Computed values

optB86b-vdW+U run on As₂Cu₂EuSr in P-3m1, No. 164 finished: DOS within ~0.2 eV of E_F = 0.115 states/eV per atom, spin polarization near E_F = 59.71 %, maximum local spin moment = 6.728 μB
PBEsol+D3(BJ) run on Br₂ILa in Cmc2₁, No. 36 finished: calculated band-gap energy = 2.54 eV